Simulation summary

crystal  space group  case  theory  distance between the Cu-Si neighbours that the load stretches most (at 0% tensile strain) [Å]  distance between the Cu-Si neighbours that the load stretches most (at 1% tensile strain) [Å]  distance between the Cu-Si neighbours that the load stretches most (at 2.5% tensile strain) [Å]  distance between the Cu-Si neighbours that the load stretches most (at 5% tensile strain) [Å]  distance between the Cu-Si neighbours that the load stretches most (at 6.2% tensile strain) [Å]  distance between the Cu-Si neighbours that the load stretches most (at 6.9% tensile strain) [Å]
Cu  Fm-3m  ordered substitutional alloy with Si occupying 1/16 of the Cu sites, neutral Cu15Si cell of symmetry Im-3m, in tension along [110], other stresses relaxed  DFT (r2SCAN)  2.522  2.549  2.590  2.659  2.693  2.714